Simulation summary

trigonal SnPtS2Se2 in P3m1 / PBE+D3(BJ) / ΔH_f: -0.41 eV atom⁻¹